Simulation summary

At the LDA level, tetragonal Ti2Ag (I4/mmm) (+3% strain applied along the [110] axis) shows a unit cell dimension a of 2.889 angstrom, a lattice constant c of 11.60 angstrom, a volumetric mass density of 6.991 g/cm3, an average nearest-neighbor distance ⟨d_NN⟩ of 2.751 angstrom, a shortest bond length from Ti to its first coordination sphere of 2.714 angstrom and a ⟨ε_⊥⟩ of -1.134 %. In experiments on unstrained Ti2Ag (MoSi2 type (C11b), I4/mmm), a = 2.96, c = 11.85 Å (converted to the accepted unit cell).
At the rev-vdW-DF2 level, monoclinic PbSnSSe (Pm) shows a unit cell dimension a of 4.380 angstrom, a b lattice parameter of 4.193 angstrom, a lattice constant c of 11.73 angstrom, a volumetric mass density of 6.739 g/cm3, an average nearest-neighbor distance ⟨d_NN⟩ of 2.736 angstrom and a β (conventional cell) of 90.36 °.
According to r2SCAN, Ruddlesden-Popper Sr2MnO4 (+2% strain applied along the [110] axis) has a unit cell dimension a of 3.819 angstrom, a lattice constant c of 12.45 angstrom, a volumetric mass density of 5.381 g/cm3, an average nearest-neighbor distance ⟨d_NN⟩ of 2.085 angstrom, a shortest bond length from O to its first coordination sphere of 1.909 angstrom and a maximum distance from O to its first-shell neighbors of 1.933 angstrom. Measurements on unstrained Sr2MnO4 (K2MgF4 type, I4/mmm) find a = 3.79, c = 12.43 Å.
According to PBEsol, trigonal CCdTS (P-3m1) (at a pressure of 5 GPa) has a unit cell dimension a of 3.695 angstrom, a lattice constant c of 14.06 angstrom, a volumetric mass density of 4.860 g/cm3, an average nearest-neighbor distance ⟨d_NN⟩ of 2.194 angstrom and an average S-site bond length (first coordination sphere) of 2.068 angstrom. In experiments on Cu2CdSnS4 (stannite, I-42m) at ambient pressure, the density is 4.778 g/cm³ (300 K, X-ray).